First-principles data

We ran r2SCAN on FeB-type thorium monosilicide and found that its N(EF) is 0.55 per eV per atom.
We ran r²SCAN+rVV10 on Y4BiSbSe2 (No. 10) and found that its N(EF) is 0.38 per eV per atom.
We ran r2SCAN on TiTa4S8 (No. 194) and found that its N(EF) is 0.33 per eV per atom.
When Sc8Cu2Ag (No. 12) is calculated with r2SCAN, the N(EF) is 0.66 per eV per atom.
When Nb3Ru4Zn (No. 123) is calculated with r2SCAN, the N(EF) is 0.40 per eV per atom.
We ran r2SCAN on Mg6AgIn3 (No. 11) and found that its N(EF) is 0.36 per eV per atom.
We ran r2SCAN on Sc2Ag2C (No. 166) and found that its N(EF) is 0.40 per eV per atom.
We ran r2SCAN on MgPd2In4 (R-3m) and found that its N(EF) is 0.40 per eV per atom.
When HfVMo (No. 74) is calculated with r2SCAN, the N(EF) is 1.11 per eV per atom.
When Ti5InGa2 (No. 140) is calculated with r2SCAN, the N(EF) is 0.53 per eV per atom.
We ran r2SCAN on Mg5Rh2Au (No. 55) and found that its N(EF) is 0.46 per eV per atom.
We ran r2SCAN on Y2Co2Zn3 (No. 12) and found that its N(EF) is 0.48 per eV per atom.
We ran r2SCAN on Ta3Co8Al (No. 156) and found that its N(EF) is 1.06 per eV per atom.
When LaIr2GaP (No. 129) is calculated with r2SCAN, the N(EF) is 0.57 per eV per atom.
We ran r2SCAN on FeRhCu2 (No. 119) and found that its N(EF) is 0.49 per eV per atom.
We ran r2SCAN on LaScGe (No. 129) and found that its N(EF) is 0.59 per eV per atom.